[DFT (r2SCAN)] Na2MgPb (P6_3/mmc): mean atoms-in-molecules (AIM) basin volume for Na = 11.7 Å^3, mean atoms-in-molecules (AIM) basin volume for Mg = 14.7 Å^3, mean atoms-in-molecules (AIM) basin volume for Pb = 75.8 Å^3